Computed values

[r²SCAN] Sn2La4Ca2PN (#139): lowest optical phonon frequency at Γ (imaginary shown as negative) = -26.54 cm-1
[HSE06] AlV3Nb2 (#166), ε_biax = +2.4% in the (11-20) plane, all other strains zero: lowest optical phonon frequency at Γ (imaginary shown as negative) = 135.0 cm-1
[r2SCAN+D3(BJ)] SO2 (P21), at 6 GPa: lowest optical phonon frequency at Γ (imaginary shown as negative) = 88.05 cm-1
[PET-OMat-S (machine-learned potential)] NbHfN2 (#59): lowest optical phonon frequency at Γ (imaginary shown as negative) = -176.3 cm-1
[GGA-PBEsol] In2Al2N3P (Cm), +1.5% uniaxial strain along [001], other dimensions held: lowest optical phonon frequency at Γ (imaginary shown as negative) = 85.90 cm-1
[r²SCAN] Pd2Pt (#63): lowest optical phonon frequency at Γ (imaginary shown as negative) = 105.1 cm-1
[rVV10] MoW3Se4Te4 (#25): lowest optical phonon frequency at Γ (imaginary shown as negative) = 19.91 cm-1
[GGA-PBEsol] WZr3Si2 (#42): lowest optical phonon frequency at Γ (imaginary shown as negative) = 113.7 cm-1, electron-phonon coupling strength λ = 0.401, 300 K electron mean free path = 4.610 nm